Task: estimate the DFT (PBE) result for the (100) facet of diplatinum silicide in I4/mmm, #139 (9.9 Å film).
Answer: average nearest-neighbour interatomic distance 2.461 Å, separation of the film's two opposite outermost atomic planes 8.043 Å and min. internuclear distance 2.428 Å

Task: estimate the DFT (PBEsol) result for the (001) facet of B20 PtAl (4.9 Å film).
Answer: work function 4.80 eV

Task: estimate the MACE-MPA-0 (machine-learned potential) result for the (010) facet of InGa3AsPSb2 in Cm, #8 (8.4 Å film).
Answer: surface energy σ 0.43 J m-2

Q: What does MACE-MPA-0 (machine-learned potential) give for La8SnPb5 in I-4, #82?
A: The polycrystalline transverse sound velocity is 1.680 km/s and the elastic Debye temperature θD is 170.4 K.

Q: What does r2SCAN+SOC give for the (110) facet of TiNbSi4 in F222, #22 (6.2 Å film) (remark: doubtful: it includes the strain energy of another functional's geometry)?
A: The surface energy σ is 2.51 J m-2.

Q: What does DFT (PBEsol) give for titanium monosilicide in Cmmm, #65?
A: The unit cell dimension a is 3.607 Å, the lattice constant b is 4.129 Å and the unit-cell parameter c is 3.790 Å.

Task: estimate the DFT (r2SCAN) result for a chlorine-for-oxygen substitution (site 1 of 2) in Cs3TaO8 in I-42m, #121 (1 in 16).
Answer: average distance from the dopant site to its nearest neighbor 2.449 Å and change in cell volume per atom 10.05 %

Q: What does PBE+D3(BJ) give for a neutral I vacancy (site 4 of 6) in Pb2ClI3 in P3m1 (36-atom cell, from the pure elements)?
A: The formation enthalpy is 2.72 eV.